YAlAs2 in P4/mmm, on the lattice of ScAlAs2 by DFT (LDA) -> mean Fermi velocity ⟨vF⟩ 6.842 10⁵ m/s, G_VRH 51.90 GPa, isotropic Young's modulus in the Voigt–Reuss–Hill (VRH) scheme 137.4 GPa, C11 228.9 GPa, C12 131.6 GPa, C13 44.54 GPa
AgCuGeTe3 in Cm by DFT (PBE) -> bulk modulus K 43 GPa
Bi6AuGa3In2 in P3m1, trigonal, in the In2Ga3AuSb6 lattice by DFT (PBE) -> near-Fermi-level density of states (DOS, window half-width ≈ 0.4 eV) 0.261 states/eV per atom
Pb6S3SeTe2 in C2/m, monoclinic, +0.5% isotropic strain within the (100) plane by DFT (PBE) (remark: doubtful) -> mh* (harmonic average over directions) 0.150 m_e